First-principles data

Q: What does DFT-r2SCAN give for rhombohedral Ca2Rh3Sb (space group R-3m)?
A: The density ρ is 7.43 g/cc, the energy above the convex hull of competing phases is -5 meV atom⁻¹, the cohesive energy (E_coh) is 4.53 eV atom⁻¹ and the density of states at the Fermi level is 0.52 per eV per atom.

Q: What does r2SCAN+U give for cubic Rb2NaCeF6 (space group Fm-3m)?
A: The density ρ is 4.02 g/cc and the energy above the convex hull of competing phases is 42 meV atom⁻¹.

Q: What does DFT-r2SCAN give for monoclinic Pd3AuPb2Bi2 (space group Cm)?
A: The density ρ is 12.79 g/cc, the energy above the convex hull of competing phases is 41 meV atom⁻¹, the cohesive energy (E_coh) is 3.45 eV atom⁻¹ and the density of states at the Fermi level is 0.39 per eV per atom.

Task: estimate the DFT-r2SCAN result for rhombohedral YTi4N5 (space group R-3m).
Answer: density ρ 5.64 g/cc, energy above the convex hull of competing phases 79 meV atom⁻¹, cohesive energy (E_coh) 6.55 eV atom⁻¹ and density of states at the Fermi level 0.39 per eV per atom

Task: estimate the DFT-r2SCAN result for SrAu3Al3 (space group Pmmn).
Answer: density ρ 9.16 g/cc, energy above the convex hull of competing phases 16 meV atom⁻¹, cohesive energy (E_coh) 3.89 eV atom⁻¹ and density of states at the Fermi level 0.28 per eV per atom

Task: estimate the r2SCAN+rVV10 result for triclinic Bi24NbSb7S48 (space group P1) (without spin polarization).
Answer: density ρ 6.10 g/cc, cohesive energy (E_coh) 3.33 eV atom⁻¹ and density of states at the Fermi level 0.114 per eV per atom

Task: estimate the DFT-PBEsol result for CdTi6N4 (space group Cmcm).
Answer: density ρ 5.97 g/cc, energy above the convex hull of competing phases 105 meV atom⁻¹ and density of states at the Fermi level 0.42 per eV per atom

Q: What does DFT-r2SCAN give for tetragonal NbSe4 (space group P4/mcc)?
A: The density ρ is 5.95 g/cc, the energy above the convex hull of competing phases is 49 meV atom⁻¹, the cohesive energy (E_coh) is 3.91 eV atom⁻¹ and the density of states at the Fermi level is 0.23 per eV per atom.

Q: What does DFT-r2SCAN give for Mg5NbRh6 (space group Cmmm)?
A: The density ρ is 7.73 g/cc, the energy above the convex hull of competing phases is -21 meV atom⁻¹, the cohesive energy (E_coh) is 4.55 eV atom⁻¹ and the density of states at the Fermi level is 0.39 per eV per atom.

Q: What does DFT-r2SCAN give for Ba4CaAu2O8 (space group I4/mmm)?
A: The density ρ is 7.37 g/cc, the energy above the convex hull of competing phases is 101 meV atom⁻¹ and the cohesive energy (E_coh) is 4.69 eV atom⁻¹.

Task: estimate the r2SCAN+rVV10 result for tetragonal Rb4SiS4 (space group P42/nmc).
Answer: density ρ 2.97 g/cc, energy above the convex hull of competing phases 20 meV atom⁻¹ and cohesive energy (E_coh) 3.63 eV atom⁻¹

Q: What does r2SCAN+rVV10 give for tetragonal In7GaTe4Se16 (space group I-4)?
A: The density ρ is 5.58 g/cc, the energy above the convex hull of competing phases is 3 meV atom⁻¹ and the cohesive energy (E_coh) is 3.16 eV atom⁻¹.

Q: What does DFT-r2SCAN give for orthorhombic LiCrTiO4 (space group Imma)?
A: The density ρ is 3.97 g/cc, the energy above the convex hull of competing phases is -7 meV atom⁻¹ and the cohesive energy (E_coh) is 5.84 eV atom⁻¹.

Q: What does DFT-PBEsol give for Zr4TiSiSb2 (space group I4/mcm)?
A: The density ρ is 7.24 g/cc, the energy above the convex hull of competing phases is -28 meV atom⁻¹ and the density of states at the Fermi level is 0.78 per eV per atom.

Task: estimate the DFT-r2SCAN result for Ho3TlN (space group Pm-3m).
Answer: density ρ 11.00 g/cc, energy above the convex hull of competing phases -78 meV atom⁻¹ and density of states at the Fermi level 0.36 per eV per atom

Q: What does DFT-r2SCAN give for rhombohedral Na4F3 (space group R-3m)?
A: The density ρ is 2.35 g/cc, the energy above the convex hull of competing phases is 50 meV atom⁻¹, the cohesive energy (E_coh) is 3.47 eV atom⁻¹ and the density of states at the Fermi level is 0.06 per eV per atom.

Q: What does r2SCAN+rVV10 give for monoclinic Y5Te7 (space group C2/m)?
A: The density ρ is 5.56 g/cc, the energy above the convex hull of competing phases is 12 meV atom⁻¹, the cohesive energy (E_coh) is 4.94 eV atom⁻¹ and the density of states at the Fermi level is 0.25 per eV per atom.

Task: estimate the r2SCAN+rVV10 result for Nb3MoSe8 (space group P63/mmc).
Answer: density ρ 6.48 g/cc, energy above the convex hull of competing phases 16 meV atom⁻¹, cohesive energy (E_coh) 4.92 eV atom⁻¹ and density of states at the Fermi level 0.53 per eV per atom

Q: What does DFT-r2SCAN give for orthorhombic Sc4AsS2 (space group Pnma)?
A: The density ρ is 3.99 g/cc, the energy above the convex hull of competing phases is 14 meV atom⁻¹, the cohesive energy (E_coh) is 5.23 eV atom⁻¹ and the density of states at the Fermi level is 0.49 per eV per atom.

Task: estimate the r2SCAN+rVV10 result for hexagonal La3CuGeSe7 (space group P63).
Answer: density ρ 6.00 g/cc, energy above the convex hull of competing phases -48 meV atom⁻¹ and cohesive energy (E_coh) 4.96 eV atom⁻¹

Task: estimate the r2SCAN+rVV10 result for ZnGaON (space group Pca21).
Answer: density ρ 5.96 g/cc, energy above the convex hull of competing phases 10 meV atom⁻¹ and cohesive energy (E_coh) 4.28 eV atom⁻¹

Q: What does r2SCAN+U give for MgFe2O4 (space group Imma)?
A: The density ρ is 4.52 g/cc and the energy above the convex hull of competing phases is -20 meV atom⁻¹.
Measurements on MgFe2O4 (magnesioferrite, Fd-3m) find a density of 4.487 g/cm³.

Q: What does r2SCAN+rVV10 give for P4S6 (space group P21/m)?
A: The density ρ is 2.23 g/cc, the energy above the convex hull of competing phases is 15 meV atom⁻¹ and the cohesive energy (E_coh) is 3.46 eV atom⁻¹.

Q: What does DFT-r2SCAN give for Sc6Mg2O (space group P-3m1)?
A: The density ρ is 2.93 g/cc, the energy above the convex hull of competing phases is 36 meV atom⁻¹, the cohesive energy (E_coh) is 4.09 eV atom⁻¹ and the density of states at the Fermi level is 0.84 per eV per atom.

Q: What does DFT-r2SCAN give for RbAu2In5 (space group Immm)?
A: The density ρ is 8.35 g/cc, the energy above the convex hull of competing phases is 16 meV atom⁻¹ and the density of states at the Fermi level is 0.30 per eV per atom.

Q: What does DFT-r2SCAN give for cubic GdHO (space group F-43m)?
A: The density ρ is 7.49 g/cc, the energy above the convex hull of competing phases is -42 meV atom⁻¹ and the cohesive energy (E_coh) is 5.47 eV atom⁻¹.

Task: estimate the DFT-r2SCAN result for Ir3S8 (space group R-3).
Answer: density ρ 7.53 g/cc, energy above the convex hull of competing phases -13 meV atom⁻¹ and cohesive energy (E_coh) 4.53 eV atom⁻¹

Task: estimate the r2SCAN+U result for monoclinic LiWMoO3(PO4)2 (space group Cm).
Answer: density ρ 4.41 g/cc and energy above the convex hull of competing phases -5 meV atom⁻¹

Task: estimate the DFT-r2SCAN result for L10 CoPd.
Answer: density ρ 10.46 g/cc, energy above the convex hull of competing phases 78 meV atom⁻¹, cohesive energy (E_coh) 4.35 eV atom⁻¹ and density of states at the Fermi level 0.71 per eV per atom

Q: What does r2SCAN+rVV10 give for YSb3S6 (space group P21/m)?
A: The density ρ is 4.55 g/cc, the energy above the convex hull of competing phases is 46 meV atom⁻¹ and the cohesive energy (E_coh) is 3.90 eV atom⁻¹.

Q: What does r2SCAN+rVV10 give for GeAs4Se8 (space group F-43m)?
A: The density ρ is 5.04 g/cc, the energy above the convex hull of competing phases is 47 meV atom⁻¹ and the cohesive energy (E_coh) is 3.04 eV atom⁻¹.

Task: estimate the r2SCAN+U+rVV10 result for CoGa2O4 (space group Fd-3m).
Answer: density ρ 6.03 g/cc and energy above the convex hull of competing phases -48 meV atom⁻¹